Calculated properties

amorphous 3:1:1 indium-gallium-zinc oxide, O atom (bonded to 1 In, 1 Ga and 1 Zn; 2.40 Å from the defect) at an O vacancy holding two H (charge +2; as one H on metal and a hydroxyl; the missing O was bonded to 1 In and 2 Ga; nearest metals Ga at 1.9 Å, Ga at 2.2 Å, In at 2.8 Å, In at 3.4 Å and In at 3.5 Å) by r²SCAN (remark: such values missed their lab check; a learned potential made the glass) → ¹⁷O NMR quadrupolar coupling parameter C_Q 3.75 MHz, asymmetry parameter η of the electric field gradient tensor 0.86
amorphous 5:1:3 indium-gallium-zinc oxide, O atom (bonded to 3 In; 3.47 Å from the defect) at an O vacancy holding one H (charge -1; as H on metal; the missing O was bonded to 3 In and 1 Zn; nearest metals In at 1.6 Å, In at 2.0 Å, Zn at 2.1 Å, In at 2.7 Å and In at 3.4 Å) by LAK on r2SCAN geometries (remark: such values missed their lab check; a learned potential made the glass; it may ionize in a larger cell; metals trap two of the electrons, and in HSE06 such forms are almost never as stable as charge +1) → ¹⁷O NMR quadrupolar coupling parameter C_Q 4.50 MHz
amorphous oxide of In and Ga in the atomic ratio 3:1, O atom (neighbours In at 2.10 Å (which has 5 O), In at 2.14 Å (5 O), In at 2.18 Å (5 O); 2.86 Å from the defect) at an O vacancy (charge +2; the missing O was bonded to 4 In; nearest metals In at 2.2 Å, In at 2.4 Å, In at 2.7 Å, In at 2.7 Å and In at 3.3 Å) by HSE06 on r2SCAN geometries (remark: such values missed their lab check; a learned potential made the glass; includes a lasting rearrangement of the glass) → ¹⁷O NMR quadrupolar coupling parameter C_Q 5.42 MHz, asymmetry parameter η of the electric field gradient tensor 0.38
amorphous oxide of In and Zn in the atomic ratio 1:1, O atom (bonded to 4 In; 3.80 Å from the defect) at interstitial H (charge -1; as a hydroxyl; nearest metals In at 2.5 Å, In at 2.5 Å, In at 2.7 Å, Zn at 2.8 Å and In at 2.9 Å) by HSE06 on r2SCAN geometries (remark: such values missed their lab check; a learned potential made the glass; it may ionize in a larger cell; metals trap two of the electrons, and in HSE06 such forms are almost never as stable as charge +1) → ¹⁷O NMR quadrupolar coupling parameter C_Q 2.57 MHz
amorphous oxide of Ga and Zn in the atomic ratio 1:5, O atom (bonded to 3 Zn; to 1 Ga and 3 Zn without the defect; 3.71 Å from the defect) at interstitial H (charge +1; as a hydroxyl; nearest metals Zn at 2.6 Å, Zn at 2.6 Å, Zn at 2.7 Å, Zn at 3.1 Å and Ga at 3.4 Å) by r²SCAN (remark: such values missed their lab check; a learned potential made the glass; includes a lasting rearrangement of the glass) → ¹⁷O NMR quadrupolar coupling parameter C_Q 4.93 MHz, asymmetry parameter η of the electric field gradient tensor 0.67
amorphous oxide of In and Zn in the atomic ratio 1:5, O atom (bonded to 4 Zn at 1.94 to 2.00 Å), undefected host, quenched structure no. 6 by LAK on r2SCAN geometries (remark: such values missed their lab check; a learned potential made the glass) → ¹⁷O NMR quadrupolar coupling parameter C_Q 1.42 MHz
amorphous 4:1:1 indium-gallium-zinc oxide, O atom (bonded to 2 In, 1 Ga and 1 Zn; 3.52 Å from the defect) at an O vacancy with one H 2.6 Å away (charge -1; as H on metal; the missing O was bonded to 3 In and 1 Zn; the metals nearest to the vacant site are Ga at 1.7 Å, In at 1.7 Å, In at 2.5 Å, In at 2.9 Å and Zn at 3.2 Å) by HSE06 on r2SCAN geometries (remark: such values missed their lab check; a learned potential made the glass; metals trap two of the electrons, and in HSE06 such forms are almost never as stable as charge +1) → ¹⁷O NMR quadrupolar coupling parameter C_Q -2.44 MHz
amorphous oxide of Ga and Zn in the atomic ratio 1:2, O atom (bonded to 4 Zn; 2.68 Å from the defect) at an O vacancy holding two H (charge 0; as two H on metals; the missing O was bonded to 1 Ga and 3 Zn; nearest metals Ga at 1.7 Å, Zn at 2.2 Å, Zn at 2.4 Å, Zn at 2.5 Å and Zn at 3.3 Å) by r²SCAN (remark: such values missed their lab check; a learned potential made the glass; includes a lasting rearrangement of the glass) → ¹⁷O NMR quadrupolar coupling parameter C_Q 3.02 MHz, asymmetry parameter η of the electric field gradient tensor 0.32
amorphous oxide of Ga and Zn in the atomic ratio 2:1, O atom (bonded to 2 Ga and 1 Zn; 3.14 Å from the defect) at interstitial H (charge -1; as H on metal; nearest metals Ga at 1.6 Å, Zn at 2.1 Å, Zn at 2.8 Å, Ga at 2.9 Å and Zn at 3.5 Å) by LAK on r2SCAN geometries (remark: such values missed their lab check; a learned potential made the glass; usually not the lowest form at this charge; includes a lasting rearrangement of the glass) → ¹⁷O NMR quadrupolar coupling parameter C_Q 4.93 MHz
amorphous In-Zn oxide (In:Zn = 1:2), O atom (bonded to 4 Zn at 1.90 to 2.00 Å), defect-free, quenched sample 7 by LAK on r2SCAN geometries (remark: such values missed their lab check; a learned potential made the glass; the sign means little, as η is near 1) → ¹⁷O NMR quadrupolar coupling parameter C_Q -1.37 MHz
amorphous 1:3:2 indium-gallium-zinc oxide, O atom (bonded to 2 Ga and 1 Zn; 2.66 Å from the defect) at an O vacancy (charge +2; the missing O was bonded to 1 In and 2 Ga; nearest metals In at 2.2 Å, Ga at 2.4 Å, Ga at 2.8 Å, Ga at 2.9 Å and Zn at 3.0 Å) by LAK on r2SCAN geometries (remark: such values missed their lab check; a learned potential made the glass) → ¹⁷O NMR quadrupolar coupling parameter C_Q 3.26 MHz
amorphous In-Ga oxide (In:Ga = 1:5), O atom (bonded to 1 In and 2 Ga; 3.83 Å from the defect) at interstitial H (charge +1; as a hydroxyl; nearest metals Ga at 2.3 Å, Ga at 2.5 Å, Ga at 2.6 Å, Ga at 3.0 Å and Ga at 3.2 Å) by HSE06 on r2SCAN geometries (remark: such values missed their lab check; a learned potential made the glass) → ¹⁷O NMR quadrupolar coupling parameter C_Q 5.29 MHz
amorphous 2:3:1 indium-gallium-zinc oxide, O atom (bonded to 1 Ga and 2 Zn at 1.82 to 1.98 Å), undefected host, quenched structure no. 5 by LAK on r2SCAN geometries (remark: such values missed their lab check; a learned potential made the glass) → ¹⁷O NMR quadrupolar coupling parameter C_Q 5.03 MHz
amorphous Ga-Zn oxide (Ga:Zn = 5:1), O atom (bonded to 3 Ga and 1 Zn; 2.73 Å from the defect) at interstitial H (charge -1; as H on metal; nearest metals Ga at 1.6 Å, Zn at 2.0 Å, Ga at 3.1 Å, Zn at 3.1 Å and Zn at 3.2 Å) by HSE06 on r2SCAN geometries (remark: such values missed their lab check; a learned potential made the glass; usually not the lowest form at this charge; includes a lasting rearrangement of the glass) → ¹⁷O NMR quadrupolar coupling parameter C_Q 2.00 MHz
am-In2O3, O atom (bonded to 3 In at 2.09 to 2.14 Å), undefected host, quenched structure no. 7 by LAK on r2SCAN geometries (remark: such values missed their lab check; a learned potential made the glass) → ¹⁷O NMR quadrupolar coupling parameter C_Q 3.85 MHz
amorphous 1:4:1 indium-gallium-zinc oxide, O atom (bonded to 2 Ga and 1 Zn; 2.88 Å from the defect) at an O vacancy (charge +2; the missing O was bonded to 3 Ga; nearest metals Ga at 2.4 Å, Ga at 2.7 Å, Ga at 2.9 Å, Ga at 3.3 Å and Ga at 3.5 Å) by r²SCAN (remark: such values missed their lab check; a learned potential made the glass) → ¹⁷O NMR quadrupolar coupling parameter C_Q 3.67 MHz, asymmetry parameter η of the electric field gradient tensor 0.62
amorphous oxide of In and Ga in the atomic ratio 1:2, O atom (bonded to 2 In and 2 Ga; to 1 In and 2 Ga without the defect; 3.64 Å from the defect) at an O vacancy holding one H (charge -1; as H on metal; the missing O was bonded to 2 In and 1 Ga; nearest metals In at 1.6 Å, Ga at 1.8 Å, In at 2.5 Å, Ga at 3.1 Å and Ga at 3.3 Å) by HSE06 on r2SCAN geometries (remark: such values missed their lab check; a learned potential made the glass; metals trap two of the electrons, and in HSE06 such forms are almost never as stable as charge +1) → ¹⁷O NMR quadrupolar coupling parameter C_Q -3.46 MHz
amorphous oxide of In and Ga in the atomic ratio 2:1, O atom (of a hydroxyl; neighbours In at 2.10 Å (which has 6 O), In at 2.12 Å (6 O); H at 0.982 Å; 0.98 Å from the defect) at interstitial H (charge +1; as a hydroxyl; nearest metals In at 2.5 Å, In at 2.5 Å, In at 2.6 Å, In at 2.9 Å and Ga at 3.0 Å) by r²SCAN (remark: such values missed their lab check; a learned potential made the glass; the sign means little, as η is near 1) → ¹⁷O NMR quadrupolar coupling parameter C_Q -4.94 MHz, asymmetry parameter η of the electric field gradient tensor 0.84
amorphous oxide of In and Zn in the atomic ratio 1:3, O atom (bonded to 1 In and 3 Zn; 3.88 Å from the defect) at interstitial H (charge -1; as a hydroxyl; nearest metals Zn at 2.4 Å, Zn at 2.4 Å, Zn at 2.7 Å, Zn at 2.8 Å and Zn at 2.9 Å) by LAK on r2SCAN geometries (remark: such values missed their lab check; a learned potential made the glass; it may ionize in a larger cell; metals trap two of the electrons, and in HSE06 such forms are almost never as stable as charge +1; includes a lasting rearrangement of the glass) → ¹⁷O NMR quadrupolar coupling parameter C_Q 1.38 MHz
amorphous oxide of In and Ga in the atomic ratio 1:1, O atom (bonded to 2 In and 1 Ga at 1.80 to 2.24 Å), undefected host, quenched structure no. 7 by r2SCAN with semicore states (remark: such values missed their lab check; a learned potential made the glass) → ¹⁷O NMR quadrupolar coupling parameter C_Q 4.75 MHz
amorphous 3:2:1 indium-gallium-zinc oxide, O atom (bonded to 1 In, 1 Ga and 1 Zn; 3.21 Å from the defect) at an O vacancy holding two H (charge +2; as one H on metal and a hydroxyl; the missing O was bonded to 2 In and 2 Ga; nearest metals Ga at 1.7 Å, In at 2.3 Å, In at 2.4 Å, Ga at 2.6 Å and In at 3.5 Å) by LAK on r2SCAN geometries (remark: such values missed their lab check; a learned potential made the glass) → ¹⁷O NMR quadrupolar coupling parameter C_Q 4.15 MHz
a-InGaZnO4 (cooling rate 3 K/ps), O atom (bonded to 1 In and 2 Ga; to 1 In, 2 Ga and 1 Zn without the defect; 2.57 Å from the defect) at an O vacancy with one H 3.4 Å away (charge -1; as H on metal; the missing O was bonded to 2 Ga and 2 Zn; the metals nearest to the vacant site are Zn at 1.3 Å, Zn at 1.6 Å, Ga at 2.3 Å, In at 2.8 Å and Ga at 3.2 Å) by LAK on r2SCAN geometries (remark: such values missed their lab check; a learned potential made the glass; it may ionize in a larger cell; metals trap two of the electrons, and in HSE06 such forms are almost never as stable as charge +1; the sign means little, as η is near 1) → ¹⁷O NMR quadrupolar coupling parameter C_Q -3.82 MHz
amorphous 5:1:6 indium-gallium-zinc oxide, O atom (bonded to 1 In and 3 Zn; 2.83 Å from the defect) at an O vacancy with one H 2.5 Å away (charge -1; as H on metal; the missing O was bonded to 2 In and 2 Zn; the metals nearest to the vacant site are In at 1.6 Å, In at 1.9 Å, In at 2.5 Å, Zn at 2.5 Å and Zn at 2.8 Å) by r²SCAN (remark: such values missed their lab check; a learned potential made the glass; it may ionize in a larger cell; metals trap two of the electrons, and in HSE06 such forms are almost never as stable as charge +1; includes a lasting rearrangement of the glass) → ¹⁷O NMR quadrupolar coupling parameter C_Q 1.50 MHz, asymmetry parameter η of the electric field gradient tensor 0.72
amorphous 1:1:2 indium-gallium-zinc oxide, O atom (of a hydroxyl; neighbours Zn at 1.96 Å (which has 4 O), Zn at 2.00 Å (5 O), In at 2.29 Å (6 O); H at 1.020 Å; 1.02 Å from the defect) at interstitial H (charge +1; as a hydroxyl; nearest metals Zn at 2.4 Å, Zn at 2.4 Å, Zn at 2.5 Å, In at 2.7 Å and Zn at 2.8 Å) by LAK on r2SCAN geometries (remark: such values missed their lab check; a learned potential made the glass; includes a lasting rearrangement of the glass) → ¹⁷O NMR quadrupolar coupling parameter C_Q -3.74 MHz, asymmetry parameter η of the electric field gradient tensor 0.63
amorphous oxide of In and Zn in the atomic ratio 2:1, O atom (bonded to 2 In and 2 Zn at 1.92 to 2.50 Å), undefected host, quenched structure no. 5 by r2SCAN with semicore states (remark: such values missed their lab check; a learned potential made the glass) → ¹⁷O NMR quadrupolar coupling parameter C_Q -2.37 MHz
amorphous In-Ga-Zn oxide (In:Ga:Zn = 1:2:1), O atom (bonded to 2 In and 1 Ga; 3.01 Å from the defect) at an O vacancy holding one H (charge +1; as H on metal; the missing O was bonded to 2 In and 1 Ga; nearest metals Ga at 1.9 Å, In at 2.3 Å, In at 2.3 Å, Zn at 3.0 Å and In at 3.7 Å) by HSE06 on r2SCAN geometries (remark: such values missed their lab check; a learned potential made the glass) → ¹⁷O NMR quadrupolar coupling parameter C_Q 6.69 MHz
amorphous In-Ga-Zn oxide (In:Ga:Zn = 2:1:3), O atom (neighbours Ga at 1.99 Å (which has 5 O), Zn at 2.03 Å (4 O), Zn at 2.03 Å (4 O), In at 2.22 Å (5 O); 2.44 Å from the defect) at an O vacancy holding one H (charge +1; as H on metal; the missing O was bonded to 3 In and 1 Zn; nearest metals In at 2.0 Å, In at 2.1 Å, Zn at 2.5 Å, In at 2.6 Å and Zn at 3.2 Å) by LAK on r2SCAN geometries (remark: such values missed their lab check; a learned potential made the glass; the sign means little, as η is near 1) → ¹⁷O NMR quadrupolar coupling parameter C_Q -1.45 MHz, asymmetry parameter η of the electric field gradient tensor 0.98
amorphous Ga2O3, O atom (bonded to 3 Ga at 1.83 to 2.01 Å), defect-free, quenched sample 5 by r2SCAN with semicore states (remark: such values missed their lab check; a learned potential made the glass) → ¹⁷O NMR quadrupolar coupling parameter C_Q 5.89 MHz
amorphous 1:3:6 indium-gallium-zinc oxide, O atom (bonded to 2 In and 1 Ga; 3.53 Å from the defect) at an O vacancy (charge 0; the missing O was bonded to 2 Ga and 1 Zn; nearest metals Ga at 1.0 Å, Ga at 2.0 Å, Zn at 2.4 Å, Zn at 3.1 Å and Zn at 3.6 Å) by LAK on r2SCAN geometries (remark: such values missed their lab check; a learned potential made the glass) → ¹⁷O NMR quadrupolar coupling parameter C_Q 2.77 MHz
amorphous Ga-Zn oxide (Ga:Zn = 1:1), O atom (bonded to 2 Ga and 1 Zn; 3.28 Å from the defect) (the higher in coupling of 2 such) at an O vacancy (charge +2; the missing O was bonded to 2 Ga and 1 Zn; nearest metals Ga at 2.0 Å, Ga at 2.4 Å, Zn at 2.7 Å, Ga at 3.5 Å and Ga at 3.7 Å) by r²SCAN (remark: such values missed their lab check; a learned potential made the glass) → ¹⁷O NMR quadrupolar coupling parameter C_Q 5.15 MHz, asymmetry parameter η of the electric field gradient tensor 0.65
amorphous In-Ga-Zn oxide (In:Ga:Zn = 10:1:1), O atom (bonded to 3 In and 1 Zn; 3.09 Å from the defect) at an O vacancy (charge +2; the missing O was bonded to 4 In; nearest metals In at 2.1 Å, In at 2.2 Å, In at 2.5 Å, In at 2.7 Å and In at 3.0 Å) by r²SCAN (remark: such values missed their lab check; a learned potential made the glass; includes a lasting rearrangement of the glass) → ¹⁷O NMR quadrupolar coupling parameter C_Q 1.18 MHz, asymmetry parameter η of the electric field gradient tensor 0.65